DFT results

[r2SCAN ΔSCF on r2SCAN+rVV10 geometries] bare (0001)-oriented cobalt surface, surface Co atom (bonded to 9 Co, and to Cl and Hf of the adsorbate; 0.1 Å above the adsorbate-free surface's top heavy atom; one of 2 alike) beside intact adsorbed HfCp2Cl2, at a coverage of 1.19/nm² (remark: its lab check passed, but had no case like this; about the mean of a spin-split line): Co 2p3/2 binding energy shift relative to the substrate peak = -0.13 eV, Co 2p3/2 core-level shift excluding final-state screening, relative to the same line of the substrate = -0.16 eV, final-state contribution to the Co 2p3/2 core-level shift relative to the substrate peak = 0.03 eV